Formula & System & Method & Remark & Result \\
\hline
amorphous InGaZnO4 (cooled at 3 K/ps) & O atom (bonded to 2 In and 2 Zn; 3.08 Å from the defect) at an O vacancy with one H 3.4 Å away (charge -1; as H on metal; the missing O was bonded to 2 Ga and 2 Zn; the metals nearest to the vacant site are Zn at 1.3 Å, Zn at 1.6 Å, Ga at 2.3 Å, In at 2.8 Å and Ga at 3.2 Å) & HSE06 on r2SCAN geometries & such values missed their lab check; a learned potential made the glass; it may ionize in a larger cell; metals trap two of the electrons, and in HSE06 such forms are almost never as stable as charge +1; the sign means little, as η is near 1 & ¹⁷O NMR quadrupolar coupling parameter C_Q -2.75 MHz \\
amorphous In-Ga oxide (In:Ga = 2:1) & O atom (bonded to 2 In and 2 Ga; 3.62 Å from the defect) at interstitial H (charge -1; as a hydroxyl; nearest metals In at 2.4 Å, Ga at 2.4 Å, In at 2.6 Å, In at 2.6 Å and In at 3.1 Å) & LAK on r2SCAN geometries & such values missed their lab check; a learned potential made the glass; metals trap two of the electrons, and in HSE06 such forms are almost never as stable as charge +1; includes a lasting rearrangement of the glass & ¹⁷O NMR quadrupolar coupling parameter C_Q 3.02 MHz \\
amorphous In-Ga oxide (In:Ga = 1:1) & O atom (bonded to 3 Ga at 1.85 to 2.05 Å), defect-free, quenched sample 7 & HSE06 on r2SCAN geometries & such values missed their lab check; a learned potential made the glass & ¹⁷O NMR quadrupolar coupling parameter C_Q 5.37 MHz \\
amorphous In-Zn-O with In:Zn = 5:1 & O atom (bonded to 3 In and 1 Zn; 2.98 Å from the defect) at interstitial H (charge -1; as a hydroxyl; nearest metals Zn at 2.4 Å, In at 2.6 Å, In at 2.9 Å, In at 3.0 Å and In at 3.0 Å) & r²SCAN & such values missed their lab check; a learned potential made the glass; the structure isn't a minimum in HSE06; it may ionize in a larger cell; metals trap two of the electrons, and in HSE06 such forms are almost never as stable as charge +1; includes a lasting rearrangement of the glass & ¹⁷O NMR quadrupolar coupling parameter C_Q 2.50 MHz; asymmetry parameter of the nuclear quadrupole interaction 0.43 \\
amorphous In-Zn-O with In:Zn = 2:1 & O atom (neighbours In at 2.13 Å (which has 6 O), In at 2.13 Å (4 O), In at 2.17 Å (5 O), In at 2.39 Å (6 O); 2.36 Å from the defect) at an O vacancy (charge 0; the missing O was bonded to 3 In; nearest metals In at 1.6 Å, In at 2.0 Å, In at 2.1 Å, Zn at 3.6 Å and Zn at 3.6 Å) & HSE06 on r2SCAN geometries & such values missed their lab check; a learned potential made the glass & ¹⁷O NMR quadrupolar coupling parameter C_Q 3.35 MHz; asymmetry parameter of the nuclear quadrupole interaction 0.81 \\
amorphous Ga-Zn-O with Ga:Zn = 1:5 & O atom (bonded to 4 Zn; 3.04 Å from the defect) at interstitial H (charge -1; as H on metal; nearest metals Zn at 1.7 Å, Zn at 1.7 Å, Zn at 2.2 Å, Zn at 2.8 Å and Zn at 3.4 Å) & HSE06 on r2SCAN geometries & such values missed their lab check; a learned potential made the glass; usually not the lowest form at this charge & ¹⁷O NMR quadrupolar coupling parameter C_Q 2.19 MHz \\
amorphous In-Zn-O with In:Zn = 1:1 & O atom (bonded to 1 In and 2 Zn; 3.32 Å from the defect) at an O vacancy (charge 0; the missing O was bonded to 1 In and 3 Zn; nearest metals In at 1.5 Å, Zn at 1.9 Å, Zn at 2.2 Å, Zn at 2.9 Å and Zn at 3.3 Å) & HSE06 on r2SCAN geometries & such values missed their lab check; a learned potential made the glass & ¹⁷O NMR quadrupolar coupling parameter C_Q 4.01 MHz \\
amorphous indium gallium zinc oxide with an atomic ratio of In:Ga:Zn = 2:1:2 & O atom (bonded to 1 In and 2 Ga; to 2 In and 2 Ga without the defect; 3.63 Å from the defect) at interstitial H (charge -1; as a hydroxyl; nearest metals Zn at 2.5 Å, In at 2.7 Å, In at 2.8 Å, In at 3.0 Å and Zn at 3.1 Å) & r²SCAN & such values missed their lab check; a learned potential made the glass; metals trap two of the electrons, and in HSE06 such forms are almost never as stable as charge +1; includes a lasting rearrangement of the glass & ¹⁷O NMR quadrupolar coupling parameter C_Q 4.72 MHz; asymmetry parameter of the nuclear quadrupole interaction 0.61 \\